DFT results

| Formula | Symmetry | Case | Functional | Remark | Result |
|---|---|---|---|---|---|
| Ba2Ir3O8 | C2/m | neutral O vacancy (site 2 of 3), 26-atom cell | DFT-PBEsol | doubtful: the average over energy may be far from the value at the Fermi level itself, and can even change the other way | DOS within ~0.4 eV of EF 0.474 states/eV per atom |
| S4Sc5Si | I4/m, no. 87 | point defect Al_Si, substituted fraction x = 1/4 | DFT-PBEsol | - | DOS within ~0.4 eV of EF 0.401 states/eV per atom |
| ZnPbSe2 | P4/mmm | - | HISS | - | DOS within ~0.4 eV of EF 0.149 states/eV per atom; Hill-averaged shear modulus GH 30.23 GPa; Hill Young's modulus EH 77.65 GPa; mixing enthalpy with respect to Fm-3m PbSe and Fm-3m ZnSe 187.9 meV atom⁻¹; Poisson's ratio (Voigt–Reuss–Hill average) 0.285; polycrystalline longitudinal sound velocity 3.696 km s⁻¹ |
| Sr2Ni | P-1 | - | DFT-HSE06 | - | DOS within ~0.4 eV of EF 0.681 states/eV per atom |
| Bi6LaY5 | C2/m, no. 12 | point defect Te_Bi (site 2 of 2), substituted fraction x = 1/18 | r2SCAN+D3(BJ)-ATM | doubtful | DOS within ~0.4 eV of EF 0.164 states/eV per atom |
| AsRhZr | Pnma, no. 62 | - | rVV10 | doubtful | DOS within ~0.4 eV of EF 0.315 states/eV per atom |
| GaNb4Se2Te6 | Imm2, no. 44 | - | r2SCAN+SOC | - | DOS within ~0.4 eV of EF 0.416 states/eV per atom |
| Cs2IrCl4Br2 | I4/mmm | - | DFT (LDA) | - | DOS within ~0.4 eV of EF 0.719 states/eV per atom; spin polarization near the Fermi level -22.41 %; largest single-site spin moment (m_max) 0.552 μ_B |
| OSc3Zr | Cm, no. 8 | neutral point defect V_Zr (12-fold site), 30 atoms per supercell | DFT-PBEsol | - | DOS within ~0.4 eV of EF 1.094 states/eV per atom |
| AgAu5 | P-6m2, no. 187 | point defect Ga_Au (site 3 of 3), 20% Ga-doped | DFT-r2SCAN | - | DOS within ~0.4 eV of EF 0.265 states/eV per atom |
| In6O | R-3m, no. 166 | point defect N_O, substituted fraction x = 1/4 | DFT-HSE06 | - | DOS within ~0.4 eV of EF 0.301 states/eV per atom |
| Hf3Co2NiSi3 | P3m1 | neutral Hf vacancy (next to 3 Co, 1 Ni and 6 Si), 36-atom cell | DFT-PBEsol | - | DOS within ~0.4 eV of EF 0.620 states/eV per atom; spin polarization near the Fermi level -0.20 %; total spin magnetic moment of the cell 1.387 μ_B; largest single-site spin moment (m_max) 0.394 μ_B |
| AgBaGaMg | R3m, no. 160 | - | DFT-r2SCAN | - | DOS within ~0.4 eV of EF 0.571 states/eV per atom |
| SrZn4Si3 | P4/mmm | - | r2SCAN+SOC | - | DOS within ~0.4 eV of EF 0.200 states/eV per atom |
| Bi3Sr5 | P63/mcm, no. 193 | point defect K_Sr (14-fold site), substituted fraction x = 1/20 | DFT-PBEsol | - | DOS within ~0.4 eV of EF 0.311 states/eV per atom |
| Ni3Ti-type Pt3Ti | - | point defect Zn_Pt (site 2 of 2), substituted fraction x = 1/24 | DFT-PBEsol | - | DOS within ~0.4 eV of EF 0.598 states/eV per atom |
| Se2TeY4 | R-3m, no. 166 | neutral point defect Se_i, 28 atoms per supercell | BLYP | - | DOS within ~0.4 eV of EF 0.539 states/eV per atom |
| Cu4Zn8Sn | C2/m | - | HISS | - | DOS within ~0.4 eV of EF 0.240 states/eV per atom |
| Ga4GdNi | P21/m, no. 11 | point defect Zr_Gd, substituted fraction x = 1/4 | DFT-PBEsol | - | DOS within ~0.4 eV of EF 0.391 states/eV per atom; spin polarization near the Fermi level -18.51 %; total spin magnetic moment of the cell 20.93 μ_B; largest single-site spin moment (m_max) 6.904 μ_B |
| Cu4Zn3 | R-3, no. 148 | - | DFT (LDA) | - | DOS within ~0.4 eV of EF 0.245 states/eV per atom |
| ReSiTa | P31m, no. 157 | vanadium-for-Ta substitution, substituted fraction x = 1/9 | TM | doubtful: the cell isn't fully relaxed | DOS within ~0.4 eV of EF 0.580 states/eV per atom |
| CrV2W | Imm2, no. 44 | - | DFT-r2SCAN | - | DOS within ~0.4 eV of EF 0.891 states/eV per atom; mixing enthalpy with respect to Immm V3W and Immm Cr3W -48.07 meV atom⁻¹ |
| AgAl2Au2La | P-3m1, no. 164 | - | HSE12 | - | DOS within ~0.4 eV of EF 0.378 states/eV per atom |
| NiAl2O4 | I41/amd | C substituting for Ni, 1 in 4 | DFT-r2SCAN | doubtful: the cells may be in different spin or electronic states, so their differences needn't come from the stated change | DOS within ~0.4 eV of EF 0.108 states/eV per atom |
| Cu3Au-type Ir3Nb | - | - | optPBE-vdW | - | DOS within ~0.4 eV of EF 0.461 states/eV per atom |
| Sn6Te5 | C2/m, no. 12 | - | AM05 | - | DOS within ~0.4 eV of EF 0.410 states/eV per atom |
| Br6Cs2Ta | Fm-3m, no. 225 | neutral point defect V_Cs, 36 atoms per supercell | DFT-PBEsol | - | DOS within ~0.4 eV of EF 0.751 states/eV per atom |
| Cu3BiSe4 | Pmn21 | - | DFT-r2SCAN | - | DOS within ~0.4 eV of EF 0.618 states/eV per atom |
| La2RhZn3 | Pmm2, no. 25 | point defect Pd_Rh, substituted fraction x = 1/4 | r2SCAN+rVV10 | - | DOS within ~0.4 eV of EF 0.704 states/eV per atom |
| SrMg6In2 | P4/mmm | - | DFT-HSE06 | - | DOS within ~0.4 eV of EF 0.330 states/eV per atom |
| Mg5Pt2 | P-1, no. 2 | neutral point defect V_Mg (next to 4 Mg and 4 Pt), 28 atoms per supercell | DFT-r2SCAN | - | DOS within ~0.4 eV of EF 0.344 states/eV per atom |
| Mo2WVSe5Te3 | Pm | - | rev-vdW-DF2 | - | DOS within ~0.4 eV of EF 0.463 states/eV per atom; mixing enthalpy with respect to Pm Mo3VSe5Te3 and Pm W3VSe5Te3 -3.454 meV atom⁻¹ |